First-principles data

At the PBE+U level, VTlSi2O6 (space group C2/c, no. 15) shows an E_f of -2.66 eV/atom.

At the PBEsol+D3 level, Cd4S3Te (space group P3m1, no. 156) shows an E_f of -0.59 eV/atom.

According to r2SCAN+D3(BJ), BaSrF4 (space group P4/mmm, no. 123) (remark: doubtful: it includes the strain energy of another functional's geometry) has an E_f of -4.20 eV/atom.

According to revTPSS, Pb5SeTe4 (space group I4/mmm) (remark: doubtful: it includes the strain energy of another functional's geometry) has an E_f of -0.42 eV/atom.